PBEsol run on hexagonal LiTaTe₂ (space group P6₃/mmc, #194) finished: elastic stiffness c13 = 36.79 GPa, elastic stiffness c33 = 80.05 GPa, elastic stiffness c44 = 36.30 GPa, VRH Poisson's ratio = 0.234, polycrystalline longitudinal sound velocity = 3.582 km/s, aggregate shear-wave velocity VS = 2.110 km/s
PBEsol run on monoclinic Ni₂Fe (space group P2/m, #10) finished: N(E) within ~0.2 eV of EF = 0.925 states/eV per atom, electron spin polarization in an energy window around EF = -63.18 %, largest atomic spin magnetic moment = 2.595 Bohr magnetons
PBEsol run on monoclinic LuBiSi₂O₇ (space group C2, #5) finished: calculated smallest direct gap = 3.714 eV
LDA run on orthorhombic CN₆O (space group Pnma, #62), (001)-plane biaxial strain: +2.25%, cell clamped out of plane (remark: doubtful: the differences between the cells may be largely numerical noise or rounding) finished: CBM effective mass = 3.42 m₀
optB88-vdW run on Ru5RhPt2 (space group P3m1), +2.25% uniaxial strain along [11-20], other dimensions held finished: N(E) within ~0.2 eV of EF = 1.075 states/eV per atom
PBEsol run on tetragonal Mg₂Co₂Sn (space group P4/mbm, #127) finished: volume per atom = 16.3 Å3/atom
LAK run on trigonal Zr₂O (space group P3̄m1, #164) finished: volume per atom = 16.7 Å3/atom
MACE-MPA-0 (machine-learned potential) run on hexagonal CdAuSb (space group P6₃mc, #186), constrained to the MgAuSb lattice finished: elastic stiffness c44 = 14.78 GPa, VRH Poisson's ratio = 0.447
r²SCAN run on Nb₂AlC MAX phase, uniaxial strain ε = +3.6% along [112̄0] finished: volume per atom = 14.8 Å3/atom
r²SCAN run on Rb3AgNa2Li2Te4 (space group Fmm2) finished: CBM effective mass = 0.30 m₀
OFR2 run on tetragonal La₂Pt₂Pd₄B (space group I4/mmm, #139) (remark: doubtful: it includes the strain energy of another functional's geometry) finished: formation energy from the elements = -0.83 eV per atom
GW (G0W0@PBEsol) run on HgCl2 (space group P-3m1) finished: calculated band gap Eg = 3.45 eV [measured: HgCl2 (Pnma): band gap = 4.4 eV]
HSE06 run on La3AsS3 (space group P21/m), +0.8% uniaxial strain along [001] finished: lattice parameter a = 8.134 angstrom, lattice parameter b = 4.328 angstrom, lattice parameter c = 11.77 angstrom, mass per unit volume = 4.796 g/cm3, avg. NN distance rNN = 2.853 angstrom, minimum first-shell distance around La = 2.745 angstrom
rev-vdW-DF2 run on monoclinic ordered TaSe₀.₂₅S₂.₇₅ (space group Pm, #6), under biaxial strain of +1% in the (010) plane finished: N(E) within ~0.4 eV of EF = 0.194 states/eV per atom, strain energy = 1.313 meV/atom, mean in-plane normal stress in the tension-positive convention = 1.126 GPa
HSE06 run on orthorhombic NiPdIn₂ (space group Pmmm, #47), Pmmm ordering finished: calculated band gap Eg = 0.00 eV
r²SCAN run on Ba2Ir3Pt (space group C2/m) (remark: doubtful) finished: formation energy from the elements = -0.33 eV per atom
EAM (force field) run on orthorhombic Ta₃W₂Mo (space group Cmmm, #65), (100)-plane biaxial strain: +1%, cell clamped out of plane finished: strain energy = 5.387 meV/atom, mean in-plane normal stress in the tension-positive convention = 5.046 GPa
SevenNet-0 (machine-learned potential) run on Ti4Mo3 (space group R-3m) (remark: without LO-TO splitting) finished: highest Γ-point phonon frequency = 234 cm-1
PBEsol run on In3Ga2P2As3 (space group Cm) finished: volume per atom = 24.7 Å3/atom
PBEsol run on orthorhombic Na₂PtS₂ (space group Immm, #71) (remark: without LO-TO splitting) finished: highest Γ-point phonon frequency = 354 cm-1
LDA run on rhombohedral Ti₂Al₃Ir₃ (space group R3̄m, #166) (remark: doubtful: it includes the strain energy of another functional's geometry) finished: formation energy from the elements = -0.69 eV per atom
r2SCAN+SOC run on cubic HfFe₂ (space group Fd3̄m, #227), up-up-down-down magnetic structure finished: N(E) within ~0.2 eV of EF = 1.017 states/eV per atom, largest atomic spin magnetic moment = 1.684 Bohr magnetons, largest orbital moment magnitude on any atom = 0.038 Bohr magnetons
PBEsol run on In3PAsSb (space group P3m1) finished: volume per atom = 29.3 Å3/atom
r²SCAN run on cubic TiPt₄Cu (space group F4̄3m, #216), constrained to the TiCo₄Cu lattice finished: N(E) within ~0.2 eV of EF = 0.493 states/eV per atom, GH = 231.8 GPa, E_VRH = 631.8 GPa, elastic stiffness c11 = 986.2 GPa, elastic stiffness c12 = 659.9 GPa, elastic stiffness c44 = 293.2 GPa